Calculated properties

compound & system & functional & remark & result \\
\hline
amorphous InGaZnO with metal composition In:Ga:Zn = 1:3:2 in atomic ratio & - & DFT-r2SCAN & a learned potential made the glass & mean Bader charge on In 1.95 e; mean Bader charge on Ga 1.95 e; mean Bader charge on Zn 1.33 e; mean Bader charge on O -1.31 e \\
tetragonal (P42/nmc) HfO2 with In on 3.12% of the cation sites and Ta on 3.12% of the cation sites & stress-free, one quasi-random Hf30InTaO64 cell & r2SCAN+rVV10 & - & mean Bader charge on In atoms 2.03 e; mean Bader charge on Hf atoms 2.74 e; mean Bader charge on Ta atoms 3.03 e; mean Bader charge on O atoms -1.36 e \\